Calculated properties

HSE run on interstitial O near the interface of amorphous La2O3 on amorphous SiO2, 2.0 Å into the amorphous SiO2 from interface 1, bonded to 1 La + 1 O + 1 Si at charge 0, bonded to 2 Si at charge -2 (remark: one site in one model; includes a wider rearrangement of the stack; not converged with the cell's size; this method missed its lab check; includes rebonding) finished: configuration coordinate displacement ΔQ for the 0/-2 transition = 27.2 amu^½ Å
ωB97M-V//ωB97X-D3(BJ) run on gas-phase dissociative electron attachment e⁻ + WCl5(NCMe) → WCl4(NCMe)⁻ (rearranged) + Cl, NCMe: acetonitrile (remark: not checked against measurements) finished: thermochemical onset at 0 K = 0.27 eV
HSE06-D3(BJ)//r2SCAN+rVV10 run on slab of Si(110) whose top-layer atoms are each capped with one H, etch step (*Si)(*SiH)2SiI + I2(g) → (*SiH)2SiI2 + *SiI (I2 breaking the Si-Si back bond), 1.25 nm² cell (remark: not checked against measurements; a ligand bridges two atoms, which the equation doesn't show; other bonds change too) finished: product energy relative to the separated reactants = 0.54 eV
TASK on r2SCAN+rVV10 geometries run on ferroelectric o-phase (Pca21) Hf₀.₅Zr₀.₅O₂ (001) layer between two grounded Mo-terminated MoN (0001) contacts, 8 cation planes thick, ordered alloy, NiAs-type MoN strained to fit the film, abrupt single-domain model, polarization counted from cubic fluorite (remark: not checked against measurements; the electrode is strained by up to 8.1%) finished: electric field across the film thickness (negative when opposing the polarisation) = 5.8 MV/cm
r²SCAN run on amorphous In-Ga-Zn-O (In:Ga:Zn = 1:4:1), O atom (bonded to 2 Ga and 1 Zn; 3.02 Å from the defect) at an O vacancy holding one H (charge -1; as H on metal; the missing O was bonded to 3 Ga and 1 Zn; nearest metals Ga at 1.5 Å, Ga at 1.8 Å, Zn at 2.2 Å, Ga at 2.4 Å and Zn at 3.4 Å) (remark: such values missed their lab check; a learned potential made the glass; it may ionize in a larger cell; metals trap two of the electrons, and in HSE06 such forms are almost never as stable as charge +1) finished: C_Q (e²qQ/h) of ¹⁷O = 6.67 MHz, asymmetry ηQ of the quadrupole coupling tensor = 0.42
a mean-field microkinetic model on rev-vdW-DF2 (worse than guessing on published processes) run on thermal ALD of MoSi2 on Mo/Si-terminated tetragonal MoSi2(110) from MoI4, then SiHCl3, then H2, doses: 10 Pa for 2 s then 100 Pa for 10 s then 100 Pa for 10 s, with 5 s purges (remark: this model missed its lab check; growth from the precursor alone may be false; some by-products' volatility is assumed; near this end, the outcome rests on a by-product's vapour pressure, which is very unsure) finished: upper temperature limit of the ALD window (scanned from 50 to 400 °C) = 400 °C
DD-PBE0 on HSE06 geometries run on hexagonal lanthanum(III) oxide (#164), Zr_La–Oᵢ, charge +2, spin 1/2, about C1 symmetry, nucleus: La with 8 O at 2.30 to 2.88 Å, 2.88 Å from the atom with the most spin finished: spin density integrated over the atom's Voronoi cell = -0.004 electrons
r²SCAN run on monoclinic zirconium oxide, Ga_Zr–Nb_Zr, in its lowest form at each charge (remark: the supercell may bias an open shell's anisotropy; not checked against measurements) finished: change in formation energy per unit tensile biaxial strain in the (001) plane for charge state -1 with the Fermi level at the valence band maximum = 147 meV/%, strain coefficient of the formation energy for uniaxial stress along [100], tension positive, charge state q = -1, EF = VBM = -12 meV/%
PBE0-D3(BJ) on r2SCAN+rVV10 geometries run on non-crystalline SrTiO₃, reaction Ti-O + H2 → Ti-H + H-O of one molecule with one Ti-O bond, at one 1.99 Å bond picked as typical, with the attacked Ti bonded to 5 O, and the leaving O to 2 Ti and 2 Sr at angles of 86°, 97° and 101° to the bond (remark: a learned potential made the glass; reducing the cations instead may be far more favourable) finished: theoretical Γ-point band gap of the cell at the transition state = 5.11 eV, theoretical zone-centre energy gap of the cell at the product geometry = 4.84 eV
B3LYP-D4/C-PCM run on Si–N bond-breaking reaction between H₃PO₄ and SiF₂-NH in the Si3N4 model ring SiF₂NH(SiH₂NH)₃ under aqueous conditions, 3 further explicit waters, etchant at 1 mol/L, associative path (remark: this method missed its lab check; ωB97M-V's Si-N barriers are far below those from measured etch rates) finished: G(top) − G(bottom) at 25 °C for the two points that set the ωB97M-V barrier = 50.3 kJ mol⁻¹
DD-PBE0 on HSE06 geometries run on beta-Ga2O3 (C2/m), K on Ga's site, charge -1, spin 1/2, on the Ga site with 6 O at a mean 2.00 Å, about C1 symmetry, nucleus: Ga with 4 O at 1.81 to 1.91 Å, 1.91 Å from the atom with the most spin (remark: this charge is never the stable one) finished: e²qQ/h for ⁶⁹Ga = 28.9 MHz, spin density integrated over the atom's Voronoi cell = -0.004 electrons
one-shot HSE06 on r2SCAN+rVV10 orbitals and geometries run on unsupported (101) nanosheet comprising 12 cationic layers of orthorhombic Pca21-Hf₀.₅Zr₀.₅O₂, polar axis c, Hf and Zr in alternate planes, 1×2 cell, with 1 × (O²⁻ added on the positive face and O²⁻ taken off on the negative face) per 74 Å² cell (remark: not checked against measurements; the k-mesh can miss a band edge) finished: electron affinity E_vac − EC on the side with positive bound polarization charge = 2.32 eV